Simulation summary

At the DFT (r2SCAN) level, Pd$_{4}$Pt$_{4}$Sn intermetallic [I4/mmm, No. 139] shows a net moment of 0.00 μB/atom. According to DFT (r2SCAN), La$_{3}$Y$_{2}$Hf$_{5}$N$_{10}$ (lanthanum yttrium hafnium nitride) [R$\bar{3}$m, No. 166] has a net moment of 0.00 μB/atom. At the DFT (r2SCAN) level, hafnium monosilicide [Cmcm, No. 63] shows a net moment of 0.00 μB/atom. At the DFT (r2SCAN) level, Pb$_{5}$Hg$_{7}$Ag$_{2}$Nb$_{2}$S$_{4}$ [P$\bar{3}$m1, No. 164] shows a net moment of 0.00 μB/atom. At the DFT (r2SCAN) level, Ni$_{12}$Zn$_{9}$Sn$_{2}$Ge (nickel zinc tin germanide) [P$\bar{3}$m1, No. 164] shows a net moment of 0.00 μB/atom. According to DFT (r2SCAN), Ba$_{2}$Cu$_{4}$ScO$_{3}$ (barium copper scandium oxide) [I4/mmm, No. 139] has a net moment of 0.00 μB/atom. According to r2SCAN+rVV10, ZnCdCa$_{3}$As$_{2}$S$_{2}$ [P2$_{1}$/m, No. 11] has a net moment of 0.00 μB/atom. At the r2SCANh level, SnZn$_{7}$Ge$_{8}$O$_{24}$ [Pm, No. 6] shows a net moment of 0.00 μB/atom. According to DFT (r2SCAN), CuRhVO6 [P-421m] has a net moment of 0.00 μB/atom. At the r2SCAN+U level, LiV$_{7}$O$_{16}$ (lithium vanadium oxide) [Pm, No. 6] (remark: the magnetic order is undecided) shows a net moment of 0.17 μB/atom. At the optB86b-vdW level, SnGa$_{6}$IO$_{13}$F$_{3}$ [Cm, No. 8] shows a net moment of 0.00 μB/atom. According to DFT (PBEsol), WPtAg intermetallic [P4/nmm, No. 129] has a net moment of 0.00 μB/atom. According to r2SCAN+rVV10, Au$_{2}$SiS$_{3}$ [Fmmm, No. 69] has a net moment of 0.00 μB/atom. At the DFT (r2SCAN) level, lead metatantalate [P$\bar{3}$1m, No. 162] shows a net moment of 0.00 μB/atom. According to r2SCAN+rVV10, Nb(SeO3)F3 [P3] has a net moment of 0.00 μB/atom. According to r2SCAN+rVV10, VO$_{10}$N$_{3}$ [P2$_{1}$/c, No. 14] has a net moment of 0.00 μB/atom. According to DFT (r2SCAN), ScTaGe (scandium tantalum germanide) [I4/mmm, No. 139] (remark: the magnetic order is undecided) has a net moment of 0.00 μB/atom. According to hybrid DFT (HSE06), LaV$_{15}$F$_{48}$ (lanthanum vanadium fluoride) [R$\bar{3}$, No. 148] (remark: the magnetic order is undecided) has a net moment of 0.41 μB/atom. At the r2SCAN+U level, Cu$_{8}$Bi$_{22}$YGdO$_{48}$ [C2, No. 5] (remark: the magnetic order is undecided) shows a net moment of 0.09 μB/atom. At the r2SCAN+rVV10 level, Rb$_{3}$Mg$_{3}$CH$_{3}$Br$_{8}$ [Ama2, No. 40] shows a net moment of 0.00 μB/atom. At the DFT (r2SCAN) level, Sc$_{3}$ZrP$_{4}$ (scandium zirconium phosphide) [C2/m, No. 12] shows a net moment of 0.00 μB/atom. At the DFT (r2SCAN) level, CaSi$_{4}$O$_{9}$ [P$\bar{1}$, No. 2] shows a net moment of 0.00 μB/atom. At the hybrid DFT (HSE06) level, Nd2W3O12 [C2/c] (remark: 4f moments left out) shows a net moment of 0.00 μB/atom. According to DFT (r2SCAN), AuGaO2 [P63/mmc] has a net moment of 0.00 μB/atom. According to DFT (r2SCAN), vanadyl molybdate [Pnma, No. 62] (remark: the magnetic order is undecided) has a net moment of 0.14 μB/atom. According to DFT (r2SCAN), Cd$_{4}$O$_{9}$P$_{2}$ [P2$_{1}$/c, No. 14] has a net moment of 0.00 μB/atom. At the hybrid DFT (HSE06) level, NaCuHgHfO4 [P2/c] shows a net moment of 0.00 μB/atom. At the DFT (r2SCAN) level, β-osmium tetraphosphide shows a net moment of 0.00 μB/atom. At the DFT (r2SCAN) level, Cd$_{2}$Cu$_{6}$Sc$_{2}$Ba$_{3}$O$_{5}$ [Pmm2, No. 25] shows a net moment of 0.00 μB/atom. At the hybrid DFT (HSE06) level, Li$_{3}$Ga$_{3}$N$_{4}$ (lithium gallium nitride) [I$\bar{4}$2m, No. 121] shows a net moment of 0.00 μB/atom. At the DFT (r2SCAN) level, Ca$_{7}$La$_{5}$Os$_{4}$O$_{24}$ (calcium lanthanum osmium oxide) [P1, No. 1] (remark: the magnetic order is undecided) shows a net moment of 0.03 μB/atom. At the DFT (r2SCAN) level, Cu6SnSi2S9 [Cc] shows a net moment of 0.00 μB/atom.